First-principles data

Calculations on a two-dimensional structure of Hg2PI (R3m) (N = 3 layers) with vdW-DF-cx yield a cleavage energy E_cl of 0.4 J m⁻².
Calculations on a two-dimensional structure of CdCl2-type NiCl2 (N = 2 layers) with rev-vdW-DF2 yield a cleavage energy E_cl of 0.2 J m⁻².